{"compound": "HoPd2Ge", "space_group": "Pnma, orthorhombic", "method": "a learned potential, at 300 K with vibrations, on a structure that the potential relaxed and DFT didn't", "vibrationally corrected equilibrium volume at 300 K (machine learning interatomic potential) [Å3/atom]": 17.91}